{"formula": "Ca2Zr2S3O3", "sg": "Fmm2", "xc": "GAM", "CBM effective mass [m0]": 0.53}
{"formula": "palladium platinum silicide (PdPt2Si4)", "sg": "R-3m", "xc": "MACE-MPA-0 (machine-learned potential)", "isotropic shear modulus μ (Hill approximation) [GPa]": 37.12, "Young's modulus E in the Hill approximation [GPa]": 103.0, "elastic stiffness constant C11 [GPa]": 171.2, "elastic stiffness constant C12 [GPa]": 136.7, "elastic stiffness constant C13 [GPa]": 111.3, "elastic stiffness constant C33 [GPa]": 345.3}
{"formula": "intermetallic MgMnCoPt", "sg": "P-43m", "xc": "HSE06", "magnetic moment [μB/atom]": 1.33}
{"formula": "Nb5CN4", "sg": "R-3m", "case": "at 10 GPa", "xc": "r²SCAN", "volumetric change [%]": -2.969}
{"formula": "Ag2HgGeSe4", "sg": "Pmn21", "xc": "HSE06", "calculated band-gap energy [eV]": 0.59}
{"formula": "TiAl8", "sg": "I4/mmm", "xc": "r²SCAN", "DOS within ~0.2 eV of EF [states/eV per atom]": 0.525}
{"formula": "rubidium chromium sulfide (RbCr5S8)", "sg": "C2/m", "xc": "HSE12s", "magnetic moment [μB/atom]": 1.07}
{"formula": "Nb4AlGeC2", "sg": "P-6m2", "xc": "r²SCAN", "atomic volume [Å^3/atom]": 14.5}
{"formula": "intermetallic MnMoIr6", "sg": "P-6m2", "case": "spins up-up-down", "xc": "PBEsol", "mean distance to the closest neighbouring atom [Å]": 2.674}
{"formula": "Ti3Cu4", "sg": "I4/mmm", "case": "-2.4% uniaxial strain along [001], other dimensions held", "xc": "EAM (force field)", "energy difference ΔE with respect to the unstrained lattice [meV per atom]": 3.435, "axial stress under uniaxial loading (tensile positive) [GPa]": -3.340}
{"formula": "tantalum molybdenum selenide (TaMo3Se8)", "sg": "P-6m2", "case": "-1.6% biaxial strain in the (0001) plane", "xc": "r2SCAN+D3(BJ)", "atomic volume [Å^3/atom]": 20.3}
{"formula": "Sn2GeS6", "sg": "R-3", "xc": "TASK", "CBM effective mass [m0]": 0.46}
{"formula": "zirconium nickel germanide (ZrNiGe)", "sg": "Pnma", "case": "+2% uniaxial strain along [100]", "xc": "r²SCAN", "DOS within ~0.4 eV of EF [states/eV per atom]": 0.421, "energy difference ΔE with respect to the unstrained lattice [meV per atom]": 3.943, "axial stress under uniaxial loading (tensile positive) [GPa]": 4.095}
{"formula": "ruthenium palladium iridium silicide (RuPd4IrSi3)", "sg": "Amm2", "xc": "PBEsol", "E_f [eV atom⁻¹]": -0.58}
{"formula": "Ag2AlInS2Te2", "sg": "C2", "xc": "r²SCAN", "remark": "doubtful", "hole eff. mass (directional harmonic avg.) [m0]": 0.315}
{"formula": "intermetallic Ta2Fe3Ni", "sg": "R-3m", "case": "spins parallel", "xc": "PBEsol", "unit-cell parameter a [Å]": 4.691, "lattice constant c [Å]": 11.78, "ρ [g/cm3]": 13.05, "mean distance to the closest neighbouring atom [Å]": 2.489}
{"formula": "strontium magnesium palladium silicide (SrMgPd2Si2)", "sg": "P-3m1", "xc": "TPSS", "calculated band-gap energy [eV]": 0.00}
{"formula": "intermetallic WAu3", "sg": "P63/mmc", "xc": "PBEsol", "calculated band-gap energy [eV]": 0.00}
{"formula": "VRe2", "sg": "Fd-3m", "xc": "SCAN+rVV10", "magnetic moment [μB/atom]": 0.51}
{"formula": "ordered NaZnSb0.5As0.5", "sg": "P-4m2", "xc": "r²SCAN", "elastic stiffness constant C11 [GPa]": 66.03, "elastic stiffness constant C12 [GPa]": 39.35, "elastic stiffness constant C13 [GPa]": 24.93, "elastic stiffness constant C33 [GPa]": 82.15, "elastic stiffness constant C44 [GPa]": -13.14}
{"formula": "lutetium indium oxide (LuInO3)", "sg": "R3c", "xc": "HSE06", "CBM effective mass [m0]": 0.33}
{"formula": "intermetallic Co4Pt3Mn2", "sg": "C2/m", "xc": "optPBE-vdW", "DOS within ~0.2 eV of EF [states/eV per atom]": 1.362, "spin polarisation near the Fermi level [%]": -12.32, "maximum spin magnetic moment on a single atom [Bohr magnetons]": 2.999}
{"formula": "potassium magnesium cobalt hydride (K2MgCoH6)", "sg": "P-3m1", "case": "at 2.5 GPa", "xc": "HSE06", "DOS within ~0.2 eV of EF [states/eV per atom]": 0.230}
{"formula": "aluminum rhodium hydride (AlRhH6)", "sg": "R-3m", "xc": "PET-OMat-S (machine-learned potential)", "remark": "without LO-TO splitting", "highest Γ-point phonon frequency [1/cm]": 2031}